Simulation summary

crystal, symmetry, theory, result
ScRuSb, Pnma, r²SCAN, nearest-neighbour bond length d(Ru–Sb) 2.61 angstrom; nearest-neighbour bond length d(Sc–Ru) 2.79 angstrom
CaMg5Ni2, Immm, r²SCAN, reflectance trough wavelength 660 nm; minimum reflectance of the dip 62 %
PdZn3, Pmmn, r²SCAN, small-sphere absorption in water over the 400–700 nm range 23 μm²/μm³; small-sphere absorption in water over the 700–1350 nm range 2.8 μm²/μm³
strontium hafnium oxide (SrHfO3), Pnma, r²SCAN, average net Bader charge per Sr atom 1.62 e; average net Bader charge per Hf atom 2.68 e; average net Bader charge per O atom -1.43 e
EuInGe2O7, C2, r²SCAN, magnitude of the Ge quadrupole coupling constant 30.0 MHz; highest ν_NQR(Ge) 4.95 MHz
TlAg2InCl6, R3, r2SCAN+rVV10, ΔE_hull 36 meV atom⁻¹; E_coh 3.00 eV atom⁻¹; calculated density 4.80 g/cc; E_form (SOC) -1.056 eV atom⁻¹
Cs2HgI2Br2, P21/m, r2SCAN+rVV10, Bader volume averaged over Cs sites 39.2 Å^3; Bader volume averaged over Hg sites 26.2 Å^3; Bader volume averaged over I sites 55.3 Å^3; Bader volume averaged over Br sites 40.3 Å^3
Hf2ZrP, Cmcm, r²SCAN, nearest-neighbour bond length d(Hf–P) 2.66 angstrom; nearest-neighbour bond length d(Zr–P) 2.81 angstrom
NbFe9Al2, P4/mmm, r²SCAN, unscreened Drude plasma frequency ħω_p 2.99 eV; minimum unscreened plasma energy over polarizations 2.40 eV; lowest plasmon excitation energy 19.37 eV; Q_LSP (−ε′/ε″) at 633 nm 0.13; solar absorptance of an opaque sample 38 %; T_vis of a 10 nm film 17 %
CuSe, Cmcm, r2SCAN+rVV10, real part of the dielectric function at 633 nm -2.5; imaginary part of the dielectric function at 633 nm 6.3
LaVN3, P1, r²SCAN, shear modulus μ 44.2 GPa; Young's modulus (Y) 117 GPa; Poisson ratio 0.32; calculated density 5.33 g/cc; bulk modulus (K) 107 GPa; A^U 0.45
SrYO, C2/m, r2SCAN+rVV10, average net Bader charge per Sr atom 0.41 e; average net Bader charge per Y atom 1.09 e; average net Bader charge per O atom -1.50 e
RbAg2MnCl8, P-1, r2SCAN+U+rVV10 shifted to the HSE06 gap, n_∞ 2.22; optical permittivity ε_opt 4.91; refractive index at a wavelength of 589 nm 1.88; optical anisotropy Δn in the long-wavelength limit 0.568; birefringence at 589 nm 0.852; direct absorption onset at α = 1 μm⁻¹ 1.41 eV
Ba3Hg2P4, C2/m, r2SCAN+rVV10, formation enthalpy -0.90 eV atom⁻¹
CaScSb, P4/nmm, r2SCAN+rVV10, average net Bader charge per Ca atom 1.35 e; average net Bader charge per Sc atom 0.86 e; average net Bader charge per Sb atom -2.21 e
Gd2WO6, P212121, r2SCAN shifted to the HSE06 gap, n_∞ 2.10; optical permittivity ε_opt 4.43; refractive index at a wavelength of 589 nm 2.16; optical anisotropy Δn in the long-wavelength limit 0.034; birefringence at 589 nm 0.038; Abbe number 30